Compound  System  Theory  Remark  Core-level W 4f7/2 binding energy (from the Fermi level, calibrated to one measured line) [eV]  Core-level W 4f7/2 binding-energy shift (relative to the substrate's own line) [eV]
pristine W(110)  surface W atom (bonded to 10 W, and to Ru of the adsorbate; 0.1 Å above the adsorbate-free surface's top heavy atom) beside the adsorbed product of the step Ru(dmbd)(CO)3 → Ru(dmbd)(CO)2* + CO* (dmbd = 2,3-dimethylbutadiene), surface coverage 0.88 nm⁻²  PBEsol ΔSCF on r²SCAN+rVV10 geometries  its lab check passed, but had no case like this; the product may have lower forms  31.43  0.04